single Ir atom adsorbed on the Cu(111) surface at a biaxial tensile strain of 3% by r2SCAN+rVV10 (remark: this method missed its lab check on metal adatoms; functionals disagree on its spin) => E_ads (vs. isolated atom, negative = bound) -4.238 eV
single Co atom adsorbed on the Ru(0001) surface at a biaxial tensile strain of 3% by PBEsol (remark: the same calculation in r2SCAN+rVV10 missed its lab check on metal adatoms) => E_ads (vs. isolated atom, negative = bound) -4.975 eV